Calculated properties

Crystal	Space group	Theory	Bulk modulus [GPa]	lab value
orthorhombic BaPb₂F₆	Immm	DFT-PBEsol	71	-
hexagonal HfAgIn	P6₃/mmc	MACE-MPA-0 (machine-learned potential)	103	-
SrCO3	R3m	DFT-PBEsol	56	SrCO3 (strontianite (aragonite type), Pnma): bulk modulus = 59 GPa (single crystal, 298 K, adiabatic, aggregate from single-crystal stiffnesses, Brillouin spectroscopy)
ScNbC2	R-3m	PET-OMat-S (machine-learned potential)	221	-